DFT results

At the scalar-relativistic Hartree-Fock level, an isolated pair of neutral Sr and Lu atoms (lowest electronic state found, relative to the separate atoms) (remark: not checked against measurements) shows an interaction potential at an internuclear distance of 0.35 Å of 9164.3 eV, an interaction potential at an internuclear distance of 0.4 Å of 6265.9 eV, an interaction potential at an internuclear distance of 0.45 Å of 4419.8 eV, an interaction potential at an internuclear distance of 0.5 Å of 3170.1 eV, an interaction potential at an internuclear distance of 0.6 Å of 1654.8 eV and an interaction potential at an internuclear distance of 0.7 Å of 931.3 eV. According to scalar-relativistic PBE0, the Nb + Ru system (two neutral atoms in free space) (lowest electronic state found, relative to the separated-atom limit) (remark: not checked against measurements) has an interaction potential at an internuclear distance of 1.3 Å of 33.26 eV, an interaction potential at an internuclear distance of 1.4 Å of 17.05 eV, an interaction potential at an internuclear distance of 1.5 Å of 7.160 eV, an interaction potential at an internuclear distance of 1.6 Å of 1.359 eV, an interaction potential at an internuclear distance of 1.8 Å of -3.407 eV and an interaction potential at an internuclear distance of 2 Å of -4.045 eV. According to scalar-relativistic LDA, the Au + Bi system (two neutral atoms in free space) (lowest electronic state found, relative to the separated-atom limit) (remark: not checked against measurements) has an interaction potential at an internuclear distance of 1 Å of 405.4 eV and an interaction potential at an internuclear distance of 1.1 Å of 259.3 eV. According to scalar-relativistic LDA, the Ti + Os system (two neutral atoms in free space) (lowest electronic state found, relative to the separated-atom limit) (remark: not checked against measurements) has an interaction potential at an internuclear distance of 0.7 Å of 657.0 eV, an interaction potential at an internuclear distance of 0.8 Å of 370.3 eV and an interaction potential at an internuclear distance of 0.9 Å of 211.8 eV.